Simulation summary

Compound	Symmetry	Functional	Bulk modulus [GPa]
cubic InTcZr2	Fm-3m, cubic	r²SCAN	142
PdZrSb	Pnma	r²SCAN	139
Ni<sub>2</sub>NaIO<sub>6</sub>	R-3	r2SCAN+U	63
FeSrTeO<sub>6</sub>	C2	r2SCAN+U	99